Simulation summary

| crystal | system | theory | emission width at 300 K (hole capture at charge 0) [eV] |
|---|---|---|---|
| skippenite (Bi2TeSe2) | tellurium vacancy | r²SCAN+rVV10 with HSE06 band edges | 0.30 |